Computed values

interstitial Ni in amorphous Ta2O5, charge state +2, averaged over cells by r2SCAN (remark: a learned potential made the glass) → atoms-in-molecules charge of Ni at the migration TS 1.28 e, net spin moment at the transition state of migration 2 μ_B, distance between Ni and the closest neighboring atom in the activated state of migration 1.89 Å, E_strain of the glass (transition state of migration) 2.09 eV